tetragonal Pt$_8$Au (I4/mmm) was studied in AM05, where its DOS within ~0.4 eV of E$_F$ equals 1.500 states/eV per atom. Cd substituting for Zn (site 1 of 2) in Zn (R-3m) (3.7% Cd) was studied in r2SCAN+SOC (remark: doubtful: the result may owe much to the strain of another method's geometry), where its DOS within ~0.4 eV of E$_F$ equals 0.191 states/eV per atom. tetragonal CuNiCo$_6$Al$_4$ (I4/mmm) was studied in HSE12s (remark: doubtful: the cell isn't fully relaxed), where its DOS within ~0.4 eV of E$_F$ equals 0.323 states/eV per atom, its spin polarisation near the Fermi level equals -36.33 %, its largest local magnetic moment (spin contribution) equals 1.964 μB and its mixing energy relative to CuCo$_3$Al$_2$ and NiCo$_3$Al$_2$ in the P4/mmm structure equals 28.69 meV per atom. cubic potassium copper trifluoride was studied in MVS, where its DOS within ~0.4 eV of E$_F$ equals 0.350 states/eV per atom. Zr on the Sc site in cubic ScIrRh$_6$ (Fm$\bar{3}$m) (substituted fraction x = 1/4) was studied in HSE, where its DOS within ~0.4 eV of E$_F$ equals 0.631 states/eV per atom. monoclinic SbP$_5$ (P2$_1$/m) was studied in GGA-PBEsol, where its DOS within ~0.4 eV of E$_F$ equals 0.150 states/eV per atom, its polycrystalline shear modulus in the Voigt-Reuss-Hill approximation equals 29.28 GPa, its Hill-averaged Young's modulus equals 73.38 GPa, its Poisson's ratio (Hill) equals 0.253, its isotropic aggregate V$_P$ equals 4.832 km/s and its transverse sound velocity v$_t$ of the polycrystalline aggregate equals 2.778 km/s. Sr on the Ca site in rhombohedral Ca$_2$LaAl$_9$ (R$\bar{3}$m) (substituted fraction x = 1/8) was studied in GGA-PBEsol, where its DOS within ~0.4 eV of E$_F$ equals 0.447 states/eV per atom. A neutral Se vacancy in orthorhombic Sc$_3$SeS$_2$ (Immm) (supercell of 30 atoms) was studied in GGA-PBEsol, where its DOS within ~0.4 eV of E$_F$ equals 0.553 states/eV per atom.